{"formula": "gaseous Cu(acac)(thf)", "case": "name: (acetylacetonato)(tetrahydrofuran)copper", "xc": "binary-encounter-Bethe (BEB) theory on Hartree-Fock orbitals with an ωB97M-V threshold", "remark": "not checked against measurements; its ionization threshold is unsure", "kiz (Maxwellian, Te = 2 eV) [m³/s]": 8.2e-16, "kiz (Maxwellian, Te = 3 eV) [m³/s]": 5.2e-15, "kiz (Maxwellian, Te = 5 eV) [m³/s]": 3.1e-14, "kiz (Maxwellian, Te = 10 eV) [m³/s]": 1.7e-13}
{"formula": "gaseous GaMe(PH3)", "case": "name: methyl(phosphine)gallium", "xc": "binary-encounter-Bethe (BEB) theory on G0W0 levels//ωB97X-D3(BJ)", "remark": "this method missed its lab check", "maximum of the total ionization cross section σ_ion(E) for electron collisions [Å²]": 12.6}
{"formula": "the reaction Al(C2H5)3* → Al(C2H5)2* + C2H5* on Al-terminated θ-CuAl2(001) precovered with 1.1 iPr-amd per nm²", "case": "1.83 nm² cell, iPr-amd: N,N'-diisopropylacetamidinate", "xc": "r²SCAN+rVV10//rev-vdW-DF2", "remark": "the same calculation in rev-vdW-DF2 missed its lab check on clean surfaces' barriers; the surface itself rearranges; the layer rearranges into a higher form than its reference, and a lower one may exist; no saddle was found on the path", "ΔE_max of the proposed path vs. adsorbed reactant [eV]": 0.20}
{"formula": "Sn6 cluster adsorbed on clean GaAs(110)", "case": "without surface reaction", "xc": "rev-vdW-DF2", "remark": "the same calculation in r2SCAN+rVV10 missed its lab check; the flat form isn't level", "heaped or upright form energy, taken relative to the flat-lying form [eV]": 0.37}
{"formula": "reaction Ti(N(CH3)2)2Cl2* → Ti(N(CH3)2)Cl2* + N(CH3)2* on Al-terminated γ-TiAl(110) precovered with 5.8 C2H5 per nm²", "case": "1.37 nm² of surface per periodic cell", "xc": "RPBE//rev-vdW-DF2", "remark": "the surface itself rearranges; may include the slab's own magnetism; the layer rearranges into a higher form than its reference, and a lower one may exist; may include a further rebuilding of the surface; only an estimate, as no saddle converged; it binds differently on the clean surface", "difference in gas-referenced transition-state energy between the covered and clean surfaces (covered − clean) [eV]": 4.69}
{"formula": "amorphous In-Ga oxide (In:Ga = 2:1)", "case": "In atom (bonded to 7 O; 3.99 Å from the defect) at interstitial H (charge -1; as H on metal; nearest metals In at 1.8 Å, In at 1.8 Å, Ga at 3.0 Å, Ga at 3.1 Å and In at 3.3 Å)", "xc": "r2SCAN meta-GGA", "remark": "not checked against measurements; a learned potential made the glass; usually not the lowest form at this charge; without the cell's charged background, about 0.2 eV higher per unit of positive charge; with the core hole its sign may differ", "initial-state contribution to the In 1s binding energy shift from the average over In atoms in the defect-free film [eV]": 0.04, "ΔEB(In 1s, initial state) with respect to the same site in the defect-free cell [eV]": 0.07}
{"formula": "monoclinic O₂Zr", "sg": "#14", "case": "Mg atom occupying a Zr lattice site next to the H interstitial, charge 0, spin 1/2, about C1 symmetry, nucleus: Zr with 7 O at 2.05 to 2.31 Å, 2.12 Å from the atom with the most spin", "xc": "r²SCAN on HSE06 geometries", "remark": "this charge is never the stable one; the isotropic part is numerically unsure by about 3 MHz; the isotropic part lacks core polarization; in a test radical the isotropic part was over 25% off the all-electron value", "⁹¹Zr Fermi contact term A_iso [MHz]": 9.61}
{"formula": "antipolar Pbca HfO₂ (210) slab in vacuum (3 cation layers)", "case": "indices defined for lattice constants 10.0, 5.2, 5.0 Å, nothing adsorbed", "xc": "HSE06 on r²SCAN+rVV10 geometries", "remark": "not checked against measurements; it may have no barrier to the lower form; only metastable; the k-mesh can miss a band edge", "depth of the bulk conduction band minimum below the higher of the two surface vacuum levels [eV]": 1.01}
{"formula": "NH₂NH on acac-precovered Mo(110) (2.3 acac/nm²)", "case": "1.75 nm² cell, acac: acetylacetonate", "xc": "r²SCAN+rVV10//rev-vdW-DF2", "remark": "the same calculation in rev-vdW-DF2 missed its lab check on clean surfaces; the layer has a lower arrangement that the search missed; the clean surface's cell may differ in width", "change in E_ads with respect to the pristine surface (positive = less strongly bound) [eV]": 0.38}
{"formula": "dissociation of adsorbed Co(CO)₄ into adsorbed Co(CO)₃ and CO on the Co/Si-terminated CoSi(100) surface bearing 12.8 H atoms per nm²", "case": "1.17 nm² of surface per periodic cell", "xc": "harmonic transition-state theory on r²SCAN+rVV10//rev-vdW-DF2", "remark": "the same calculation in rev-vdW-DF2 missed its lab check on clean surfaces' barriers; the slab's lower magnetic state isn't used; may be too fast, as any rise to the separated fragments isn't counted; further bonds break past the saddle", "log₁₀ of the reaction probability per gas-surface collision at 300 °C, without blocking by the layer": 0.0}
{"formula": "amorphous indium gallium oxide with an atomic In:Ga ratio of 1:5", "case": "O atom (bonded to 1 In and 2 Ga; 2.92 Å from the defect) at an O vacancy with one H 4.1 Å away (charge +1; as H on metal; the missing O was bonded to 3 Ga; the metals nearest to the vacant site are Ga at 2.2 Å, Ga at 2.6 Å, Ga at 2.9 Å, Ga at 3.1 Å and Ga at 3.1 Å)", "xc": "r2SCAN meta-GGA", "remark": "such values missed their lab check; a learned potential made the glass", "¹⁷O quadrupole coupling C_Q (eQV_zz/h) [MHz]": 5.61, "quadrupolar asymmetry parameter ηQ": 0.48}
{"formula": "clean α-Al₂O₃(1-102) surface", "case": "surface Al atom (bonded to 5 O, and to N of the adsorbate; 0.2 Å below the adsorbate-free surface's top heavy atom) beside intact adsorbed pyridine, adsorbed at a surface density of 0.82 × 10¹⁴ per cm²", "xc": "PBEsol ΔSCF on r²SCAN+rVV10 geometries", "Al 2p3/2 binding energy shift relative to the substrate peak [eV]": -0.09}
{"formula": "clean MgO(100)", "case": "etch step SF4(g) → F (on 1 Mg) + SF3 (on 2 Mg and 1 O), with the surface's Mg-O parted (SF4 breaking its S-F bond), computational cell spanning 1.41 nm² in the surface plane", "xc": "r²SCAN+rVV10", "remark": "not checked against measurements; a barrierless path may exist; the path starts from an adduct; the saddle covers only a later part of the step; the saddle covers only part of the step", "reverse activation barrier [eV]": 0.09}
{"formula": "(2×1)-reconstructed Si₀.₅Ge₀.₅(100) surface with each dimer atom capped by a single H", "case": "band of the bend of GeH bonded to Ge and two Si (2 modes per cell) at the reacting site before the step Si-H* + Hf(NEtMe)4 → Si-Hf(NEtMe)3* + HNEtMe, cell covering 1.2 square nanometres", "xc": "DFT (PBEsol)", "remark": "not checked against measurements; one random arrangement of the alloy", "IR intensity per cell with the field normal to the surface [km/mol]": 0.2}
{"formula": "reaction Si₂Cl₆* → 2 SiCl₃* on Si-terminated CoSi₂(111) precovered with 5.4 Co per nm²", "case": "1.12 nm² of surface per periodic cell", "xc": "harmonic transition-state theory on RPBE//rev-vdW-DF2", "remark": "the path may rise further; only an estimate, as no saddle converged; may be too fast, as any rise to the separated fragments isn't counted; the reactant is unbound in this method, so this means little", "log10 kf(200 °C) in s⁻¹": 11.2, "log10 kf(300 °C) in s⁻¹": 11.4, "log10 kf(400 °C) in s⁻¹": 11.5}
{"formula": "In-Ga-Zn oxide (amorphous, 2:1:3 metal atomic ratio)", "case": "O atom (bonded to 2 In and 2 Zn; 2.79 Å from the defect) at an O vacancy with one H 3.7 Å away (charge +1; as H on metal; the missing O was bonded to 3 In and 2 Zn; the metals nearest to the vacant site are Zn at 2.2 Å, In at 2.2 Å, In at 2.3 Å, In at 2.5 Å and Zn at 2.5 Å)", "xc": "HSE06 on r²SCAN geometries", "remark": "such values missed their lab check; a learned potential made the glass", "¹⁷O quadrupole coupling C_Q (eQV_zz/h) [MHz]": -3.41}
{"formula": "reaction Ti(CH3)Cl3(g) + 2 SiHCl3(g) + 4 H2(g) → TiSi2(s) + CH4(g) + 9 HCl(g)", "xc": "ωB97M(2) with measured sublimation enthalpies and rev-vdW-DF2's formation energy of the solid", "remark": "the same calculation in ωB97M-V missed its lab check", "ΔH(298 K) of reaction [eV]": 5.10}
{"formula": "short-circuited TiN(111)/wz-Al₀.₆₇Sc₀.₃₃N(0001)/TiN(111) heterostructure with each electrode terminated by its Ti plane", "case": "8 cation planes thick, ordered alloy with zigzag chains of the rarer cation, rock-salt TiN strained to fit the film, abrupt single-domain model, with Nb in place of the metal of the electrode's first plane at its top interface, polarized away from the top interface, at the interface that the polarization points away from", "xc": "r²SCAN+rVV10", "remark": "not checked against measurements; the electrode is strained by up to 5.6%", "film–electrode spacing, measured from the outermost cations to the first electrode plane [Å]": 2.54, "buckling Δz of the first electrode plane [Å]": 0.09, "Bader charge per unit area of the electrode half nearer the interface [e/nm²]": 5.14, "⟨q_Bader⟩ of the film's outermost N atoms [e]": -2.11, "height of the film's outermost N atom relative to its last cation plane [Å]": 0.86}
{"formula": "SrTiO₃(001) (tetragonal, TiO₂-terminated), starting from the bare surface, with 2.5 O per square nanometre exchanged for 2 Br apiece", "case": "reaction O(surface) + Br2(g) → 2 Br(surface) + 1/2 O2(g), simulation cell with a 1.21 nm² cross-section parallel to the surface", "xc": "HSE06//r²SCAN+rVV10", "remark": "not checked against measurements; a rebuilt layer, which a real surface needn't reach", "mean ΔE_rxn from zero up to this coverage [eV]": -0.28}
{"formula": "am-Ga₂O₃", "case": "Ga atom (bonded to 5 O; to 4 O without the defect; 3.64 Å from the defect) at an O vacancy holding one H (charge -1; as H on metal; the missing O was bonded to 3 Ga; nearest metals Ga at 1.4 Å, Ga at 1.5 Å, Ga at 2.6 Å, Ga at 2.8 Å and Ga at 3.4 Å)", "xc": "r2SCAN meta-GGA", "remark": "such values missed their lab check; a learned potential made the glass; the structure isn't a minimum in HSE06; metals trap two of the electrons", "⁷¹Ga NMR quadrupolar coupling parameter C_Q [MHz]": 16.3, "quadrupolar asymmetry parameter ηQ": 0.32}
{"formula": "TS of the protolysis SiF₄(g) + CH₃CH(CH₃)OH(g) → SiF₃OCH(CH₃)₂(g) + HF(g)", "case": "on the singlet potential energy surface", "xc": "ωB97X-D3(BJ)", "incipient H–F bond distance [Å]": 1.18, "Mayer bond order of the developing hydrogen–fluorine bond": 0.45}
{"formula": "AbbA BcA stacking of ZrSSe (Se-Zr-S, bottom to top) on GaSe", "case": "stacking listed bottom to top, anions in uppercase, layers strained to a common in-plane lattice constant", "xc": "optB86b-vdW", "remark": "not checked against measurements; sensitive to the choice of valence shells", "spacing of the atomic planes bounding the van der Waals gap [Å]": 3.103}
{"formula": "amorphous In-Zn oxide (In:Zn = 5:1)", "case": "O atom (bonded to 3 In and 1 Zn; 3.10 Å from the defect) at an O vacancy (charge 0; the missing O was bonded to 3 In; nearest metals In at 1.6 Å, In at 1.7 Å, In at 2.0 Å and In at 3.8 Å)", "xc": "HSE06 on r²SCAN geometries", "remark": "such values missed their lab check; a learned potential made the glass", "¹⁷O quadrupole coupling C_Q (eQV_zz/h) [MHz]": -2.21}
{"formula": "initially bare Si(100), with buckled dimers (p(2×2)), after adsorbing 13.5 I per nm²", "case": "reaction I(g) → I(surface), 1.18 nm² cell", "xc": "HSE06//r²SCAN+rVV10", "remark": "r2SCAN+rVV10 missed its lab check on metals; a rebuilt layer, which a real surface needn't reach", "mean ΔE_rxn from zero up to this coverage [eV]": -1.82}